formula & space group & system & method & remark & result \\
\hline
4H-silicon carbide & P6₃mc & N dopant on a C site adjacent to an interstitial N atom (N_C–Nᵢ), at a cubic (k) C lattice site, total spin moment 0 μB in the +2 charge state and 1 μB in the +1 charge state & HISS & the pair isn't bound at some charges & mass-weighted displacement ΔQ between the charge states (+2/+1) 0.82 amu^½ Å; largest displacement of an atom between the charge states (+2/+1) 0.09 Å \\
alpha-quartz silicon dioxide & P3₂21 & Mg dopant on a Si site adjacent to a P dopant on a Si site (Mg_Si–P_Si), spin magnetic moments of 0 and 1 μB in charge states +1 and 0, respectively, metastable in charge state 0 & DFT-HSE06 & it has rearranged away from the named sites & mass-weighted displacement ΔQ between the charge states (+1/0) 12.03 amu^½ Å; largest displacement of an atom between the charge states (+1/0) 1.28 Å \\
gallium vacancy near the interface of Al₂O₃ with the As-terminated (001) surface of In₀.₅Ga₀.₅As & - & in In₀.₅Ga₀.₅As, 5.4 Å off interface 2, lower face (001) of In₀.₅Ga₀.₅As terminated by As against Al₂O₃, bonded to 4 As & DFT-HSE06 & one site in one model; the defect moves or rebonds away from this site; includes a wider rearrangement of the stack; not converged with the cell's size; this method missed its lab check; includes rebonding & mass-weighted displacement ΔQ between the charge states (+1/-1) 44.3 amu^½ Å \\
m-zirconium dioxide & - & Ga dopant on a Zr site (Ga_Zr), spin magnetic moments of 2 and 1 μB in charge states +1 and 0, respectively, metastable in charge state 0 & DFT-HSE06 & the same atoms are lower as another defect & mass-weighted displacement ΔQ between the charge states (+1/0) 3.80 amu^½ Å; largest displacement of an atom between the charge states (+1/0) 0.37 Å \\
wurtzite zinc(II) oxide & P6₃mc & Ag dopant on a Zn site adjacent to an O vacancy (Ag_Zn–V_O), net magnetization 1 μB (q = +2), 0 μB (q = +1) & DD-r²SCAN & - & mass-weighted displacement ΔQ between the charge states (+2/+1) 6.76 amu^½ Å; largest displacement of an atom between the charge states (+2/+1) 0.58 Å \\
near-interface hydrogen interstitial in a-Al₂O₃/ML-MoS₂ & - & depth 0.1 Å in 1L-MoS₂ (from interface 2), 1 O neighbours at q = +1, 1 Al neighbours at q = -1 & HSE06+D3(BJ) & one site in one model; one charge is only metastable; includes a wider rearrangement of the stack; its depth differs with its charge; this method missed its lab check; includes rebonding & mass-weighted displacement ΔQ between the charge states (+1/-1) 18.6 amu^½ Å \\
zirconium orthosilicate & I4₁/amd & O vacancy (V_O), net magnetization 0 μB (q = 0), 1 μB (q = -1) & DD-r²SCAN & - & mass-weighted displacement ΔQ between the charge states (0/-1) 1.69 amu^½ Å; largest displacement of an atom between the charge states (0/-1) 0.12 Å \\
monoclinic hafnia & - & interstitial Fe atom (Feᵢ), net magnetization 4 μB (q = +2), 3 μB (q = +1) & HISS & - & mass-weighted displacement ΔQ between the charge states (+2/+1) 2.11 amu^½ Å; largest displacement of an atom between the charge states (+2/+1) 0.12 Å \\
germanium vacancy close to the Ge(001)/GeO₂ interface & - & 0.9 Å into the Ge from interface 1, at a site bonded to 2 Ge + 2 O & DFT-HSE06 & one site in one model; one charge is only metastable; the defect moves or rebonds away from this site; includes a wider rearrangement of the stack; not converged with the cell's size; this method missed its lab check; includes rebonding & mass-weighted displacement ΔQ between the charge states (-2/-4) 24.6 amu^½ Å \\
interstitial H near the interface of amorphous HfO2 on monolayer MoS2 & - & 0.4 Å into the monolayer MoS2 from interface 2, bonded to 1 O at charge +1, bonded to 1 Hf at charge -1 & HSE06+D3(BJ) & one site in one model; one charge is only metastable; this method missed its lab check; includes rebonding & mass-weighted displacement ΔQ between the charge states (+1/-1) 10.1 amu^½ Å \\
zinc-blende indium(III) phosphide & - & Cu dopant on an In site (Cu_In), net magnetization 1 μB (q = -1), 0 μB (q = -2) & DFT-HSE06 & - & mass-weighted displacement ΔQ between the charge states (-1/-2) 2.22 amu^½ Å; largest displacement of an atom between the charge states (-1/-2) 0.07 Å \\
diamond-cubic Ge & Fd-3m & S on Ge's site next to Sn on Ge's site, net spin 0 μB at charge +2 and 1 μB at charge +1 & HISS & - & mass-weighted displacement ΔQ between the charge states (+2/+1) 1.20 amu^½ Å; largest displacement of an atom between the charge states (+2/+1) 0.05 Å \\
alpha-aluminum oxide & - & Na dopant on an Al site (Na_Al), spin magnetic moments of 2 and 3 μB in charge states +2 and +1, respectively, metastable in charge state +1 & HISS & the spin is unsure & mass-weighted displacement ΔQ between the charge states (+2/+1) 3.19 amu^½ Å; largest displacement of an atom between the charge states (+2/+1) 0.44 Å \\
disilicon dinitride oxide & Cmc2₁ & Bi dopant on a Si site (Bi_Si), spin magnetic moments of 1 and 0 μB in charge states -2 and -3, respectively, metastable in charge state -2 & DFT-HSE06 & it has rearranged away from the named sites; one charge is never the lowest (negative U); the same atoms are lower as another defect & mass-weighted displacement ΔQ between the charge states (-2/-3) 16.64 amu^½ Å; largest displacement of an atom between the charge states (-2/-3) 1.04 Å \\
β-silicon nitride & - & B dopant on a Si site adjacent to a C dopant on a Si site (B_Si–C_Si), net magnetization 0 μB (q = -1), 1 μB (q = -2) & DFT-HSE06 & the pair isn't bound at some charges & mass-weighted displacement ΔQ between the charge states (-1/-2) 3.32 amu^½ Å; largest displacement of an atom between the charge states (-1/-2) 0.47 Å \\
diamond cubic Si & Fd-3m & interstitial Pt, net spin 1 μB at charge +1 and 0 μB at charge 0 & DD-r²SCAN & - & mass-weighted displacement ΔQ between the charge states (+1/0) 1.09 amu^½ Å; largest displacement of an atom between the charge states (+1/0) 0.08 Å \\